First-principles data

[r²SCAN, with a core hole] β-Ga2Se3 (Cc), element: Se: average Se 3d5/2 binding energy (core-hole method) = 53.71 eV, ΔEB of Se 3d5/2 (max − min over sites) = 0.77 eV